DFT results

Cu4HF3 [#221] by GW (G0W0@r2SCAN) → theoretical Eg^dir 0.629 eV
CdSn2ZnO4 [Imm2] by DFT-HSE06 → theoretical Eg^dir 1.561 eV
Ge6SnSe8 [#148] by DFT-r2SCAN → theoretical Eg^dir 0.643 eV
In5AlAs2P4 [#1], -0.5% isotropic strain within the (010) plane by DFT-HSE06 → theoretical Eg^dir 1.547 eV, mh* (harmonic average over directions) 0.236 m_e, strain-induced change in total energy 0.484 meV atom⁻¹, average in-plane stress (σxx + σyy)/2 (tensile > 0) -0.601 GPa